formula	system	theory	remark	result
non-crystalline In–Ga–Zn oxide with [In]:[Ga]:[Zn] = 3:1:1	O atom (bonded to 1 In and 3 Ga at 1.91 to 2.33 Å), defect-free, quenched sample 8	r²SCAN with semicore states	such values missed their lab check; a learned potential made the glass	¹⁷O quadrupole coupling constant (C_Q) 3.32 MHz
amorphous In-Zn oxide (In:Zn = 1:1)	O atom (bonded to 1 In and 3 Zn at 1.91 to 2.21 Å), defect-free, quenched sample 5	r²SCAN with semicore states	such values missed their lab check; a learned potential made the glass	¹⁷O quadrupole coupling constant (C_Q) 2.05 MHz
amorphous Ga-Zn-O with Ga:Zn = 5:1	O atom (bonded to 3 Ga; 2.67 Å from the defect) at interstitial H (charge -1; as H on metal; nearest metals Ga at 1.6 Å, Ga at 2.7 Å, Ga at 3.2 Å, Ga at 3.2 Å and Zn at 3.4 Å)	DFT (r2SCAN)	such values missed their lab check; a learned potential made the glass; usually not the lowest form at this charge; includes a lasting rearrangement of the glass	¹⁷O quadrupole coupling constant (C_Q) 5.10 MHz; EFG asymmetry parameter η 0.54
amorphous In-Ga-Zn oxide (In:Ga:Zn = 2:3:1)	O atom (bonded to 3 Ga; 2.86 Å from the defect) at an O vacancy holding one H (charge -1; as H on metal; the missing O was bonded to 1 In and 2 Ga; nearest metals Ga at 1.7 Å, In at 1.8 Å, Ga at 2.1 Å, Ga at 3.0 Å and Ga at 3.5 Å)	LAK on r²SCAN geometries	such values missed their lab check; a learned potential made the glass; the structure isn't a minimum in HSE06; metals trap two of the electrons, and in HSE06 such forms are almost never as stable as charge +1; includes a lasting rearrangement of the glass	¹⁷O quadrupole coupling constant (C_Q) 5.01 MHz
amorphous In-Ga-O with In:Ga = 1:5	O atom (bonded to 3 Ga; 3.61 Å from the defect) at an O vacancy (charge 0; the missing O was bonded to 1 In and 2 Ga; nearest metals In at 1.8 Å, Ga at 1.8 Å, Ga at 3.0 Å, Ga at 3.1 Å and Ga at 3.5 Å)	LAK on r²SCAN geometries	such values missed their lab check; a learned potential made the glass	¹⁷O quadrupole coupling constant (C_Q) 5.15 MHz
non-crystalline In–Ga–Zn oxide with [In]:[Ga]:[Zn] = 3:2:1	O atom (bonded to 2 In and 1 Ga; 3.03 Å from the defect) at an O vacancy (charge 0; the missing O was bonded to 1 Ga and 3 Zn; nearest metals Zn at 1.6 Å, Ga at 1.7 Å, Zn at 2.3 Å, Zn at 2.5 Å and In at 3.2 Å)	DFT (r2SCAN)	such values missed their lab check; a learned potential made the glass	¹⁷O quadrupole coupling constant (C_Q) 5.30 MHz; EFG asymmetry parameter η 0.55
amorphous Ga2O3	O atom (bonded to 4 Ga; to 3 Ga without the defect; 3.82 Å from the defect) at an O vacancy (charge +2; the missing O was bonded to 3 Ga; nearest metals Ga at 1.7 Å, Ga at 2.1 Å, Ga at 2.8 Å, Ga at 3.1 Å and Ga at 3.6 Å)	LAK on r²SCAN geometries	such values missed their lab check; a learned potential made the glass; includes a lasting rearrangement of the glass	¹⁷O quadrupole coupling constant (C_Q) 3.33 MHz
amorphous In-Zn oxide (In:Zn = 1:2)	O atom (bonded to 2 In and 2 Zn; 3.35 Å from the defect) at an O vacancy (charge 0; the missing O was bonded to 2 In and 2 Zn; nearest metals Zn at 1.7 Å, In at 2.1 Å, In at 2.1 Å, Zn at 2.7 Å and Zn at 3.3 Å)	LAK on r²SCAN geometries	such values missed their lab check; a learned potential made the glass; it may ionize in a larger cell	¹⁷O quadrupole coupling constant (C_Q) -1.33 MHz
non-crystalline In–Ga–Zn oxide with [In]:[Ga]:[Zn] = 2:1:3	O atom (of a hydroxyl; neighbours Zn at 2.00 Å (which has 4 O), In at 2.16 Å (6 O), In at 2.29 Å (5 O); H at 1.010 Å; 1.01 Å from the defect) at interstitial H (charge -1; as a hydroxyl; nearest metals Zn at 2.5 Å, Zn at 2.6 Å, Zn at 2.6 Å, Ga at 2.7 Å and In at 2.7 Å)	HSE06 on r²SCAN geometries	such values missed their lab check; a learned potential made the glass; it may ionize in a larger cell; metals trap two of the electrons, and in HSE06 such forms are almost never as stable as charge +1	¹⁷O quadrupole coupling constant (C_Q) -3.48 MHz; EFG asymmetry parameter η 0.18
amorphous Ga-Zn oxide (Ga:Zn = 2:1)	O atom (bonded to 3 Ga; 2.84 Å from the defect) at an O vacancy holding one H (charge -1; as H on metal; the missing O was bonded to 2 Ga and 1 Zn; nearest metals Ga at 1.4 Å, Zn at 1.8 Å, Ga at 2.2 Å, Ga at 3.1 Å and Ga at 3.2 Å)	DFT (r2SCAN)	such values missed their lab check; a learned potential made the glass; metals trap two of the electrons	¹⁷O quadrupole coupling constant (C_Q) 6.26 MHz; EFG asymmetry parameter η 0.35
non-crystalline In–Ga–Zn oxide with [In]:[Ga]:[Zn] = 1:4:1	O atom (bonded to 1 In, 1 Ga and 1 Zn at 1.84 to 2.26 Å), defect-free, quenched sample 5	r²SCAN with semicore states	such values missed their lab check; a learned potential made the glass	¹⁷O quadrupole coupling constant (C_Q) 5.15 MHz
amorphous In-Ga oxide (In:Ga = 1:2)	O atom (bonded to 2 In and 2 Ga; to 1 In and 2 Ga without the defect; 2.58 Å from the defect) at an O vacancy holding one H (charge +1; as H on metal; the missing O was bonded to 1 In and 3 Ga; nearest metals Ga at 1.9 Å, Ga at 1.9 Å, Ga at 2.2 Å, In at 2.3 Å and Ga at 3.4 Å)	LAK on r²SCAN geometries	such values missed their lab check; a learned potential made the glass	¹⁷O quadrupole coupling constant (C_Q) -1.12 MHz
non-crystalline In–Ga–Zn oxide with [In]:[Ga]:[Zn] = 1:2:1	O atom (bonded to 2 Ga and 1 Zn; to 3 Ga and 1 Zn without the defect; 3.47 Å from the defect) at an O vacancy with one H 3.3 Å away (charge -1; as H on metal; the missing O was bonded to 2 Ga and 1 Zn; the metals nearest to the vacant site are In at 1.5 Å, Ga at 1.8 Å, Zn at 2.1 Å, In at 3.2 Å and Ga at 3.3 Å)	DFT (r2SCAN)	such values missed their lab check; a learned potential made the glass; metals trap two of the electrons, and in HSE06 such forms are almost never as stable as charge +1	¹⁷O quadrupole coupling constant (C_Q) 3.99 MHz; EFG asymmetry parameter η 0.43
low-density a-InGaZnO₄ model with ρ = 5.53 g·cm⁻³	O atom (bonded to 1 In and 3 Zn; 3.71 Å from the defect) at interstitial H (charge +1; as a hydroxyl; nearest metals Zn at 2.4 Å, Ga at 2.7 Å, Zn at 2.8 Å, Ga at 2.8 Å and Zn at 2.9 Å)	HSE06 on r²SCAN geometries	such values missed their lab check; a learned potential made the glass	¹⁷O quadrupole coupling constant (C_Q) 3.07 MHz
amorphous In-Zn-O with In:Zn = 1:5	O atom (bonded to 4 Zn at 1.92 to 2.17 Å), defect-free, quenched sample 4	r²SCAN with semicore states	such values missed their lab check; a learned potential made the glass	¹⁷O quadrupole coupling constant (C_Q) 1.02 MHz
amorphous In-Zn-O with In:Zn = 5:1	O atom (bonded to 4 In at 2.13 to 2.40 Å) (the higher in coupling of 2 such), defect-free, quenched sample 5	LAK on r²SCAN geometries	such values missed their lab check; a learned potential made the glass	¹⁷O quadrupole coupling constant (C_Q) 3.33 MHz
amorphous In-Ga oxide (In:Ga = 1:1)	O atom (bonded to 1 In and 2 Ga; to 2 In and 2 Ga without the defect; 3.07 Å from the defect) at interstitial H (charge -1; as H on metal; nearest metals Ga at 1.5 Å, In at 2.3 Å, Ga at 3.2 Å, In at 3.3 Å and Ga at 3.3 Å)	HSE06 on r²SCAN geometries	such values missed their lab check; a learned potential made the glass; usually not the lowest form at this charge	¹⁷O quadrupole coupling constant (C_Q) 3.35 MHz
amorphous In-Ga-Zn oxide (In:Ga:Zn = 5:1:6)	O atom (bonded to 1 In and 3 Zn; 3.08 Å from the defect) at an O vacancy (charge +2; the missing O was bonded to 2 In and 2 Zn; nearest metals Zn at 2.1 Å, In at 2.2 Å, In at 2.3 Å, Zn at 2.4 Å and Zn at 3.2 Å)	DFT (r2SCAN)	such values missed their lab check; a learned potential made the glass; the sign means little, as η is near 1	¹⁷O quadrupole coupling constant (C_Q) -1.64 MHz; EFG asymmetry parameter η 1
amorphous Ga-Zn-O with Ga:Zn = 1:1	O atom (bonded to 2 Ga and 1 Zn; to 1 Ga and 2 Zn without the defect; 1.91 Å from the defect) at an O vacancy (charge +2; the missing O was bonded to 3 Ga; nearest metals Ga at 1.8 Å, Ga at 2.2 Å, Ga at 2.5 Å, Zn at 2.9 Å and Zn at 3.8 Å)	HSE06 on r²SCAN geometries	such values missed their lab check; a learned potential made the glass; includes a lasting rearrangement of the glass	¹⁷O quadrupole coupling constant (C_Q) 4.82 MHz